| Crystal | Space group | Case | Theory | Remark | Result |
|---|---|---|---|---|---|
| AgCuAl4 | P3m1 | - | r2SCAN+rVV10 | - | volume 15 Å³/atom |
| (10-11) Ir4Rh surface | R-3m | 4.7 Å thick film | HSE | doubtful: it includes the strain energy of another functional's geometry | surface energy 3.1 J/m2 |
| MgTi3O6 | R-3 | (11-20) surface, 5.2 Å film | DFT-LDA | - | ionization energy 4.5 eV |
| CaMgSe2 | Amm2 | - | BLYP | doubtful: it includes the strain energy of another functional's geometry | energy of mixing from MgSe and CaSe in the P63mc structure 57.77 meV/atom |
| MgZnS2 | Pna21 | neutral S vacancy (site 2 of 2), 32-atom cell | HSE | - | theoretical widest gap near the Fermi level 3.038 eV; theoretical gap between filled and empty levels 3.038 eV |
| Y2CdGe2 | P4/mbm | germanium-site tin, 1 in every 12 substituted | optPBE-vdW | doubtful: it includes the strain energy of another functional's geometry | substitution energy 0.6 eV |
| (100) CoAg3Cu2 surface | C2/m | 12.3 Å thick film | r2SCAN+rVV10 | doubtful: it includes the strain energy of another functional's geometry | surface energy 1.6 J/m2 |
| Ga2B3P5 | Imm2 | neutral boron vacancy defect (site 2 of 2), 30-atom supercell | r²SCAN | - | mean outward shift of the defect site's first shell of neighbours -0.060 Å; largest shift of a host atom 0.316 Å |